Benchmark for NaCu4Sb2 (R-3m)

Lattice constant a: calculated: DFT-r2SCAN 4.239 Å; DFT-PBE 4.289 Å | experiment: 4.262 Å (CaCu4P2 type)
Lattice constant c: calculated: DFT-PBE 25.68 Å; DFT-r2SCAN 25.43 Å | experiment: 25.413 Å (CaCu4P2 type)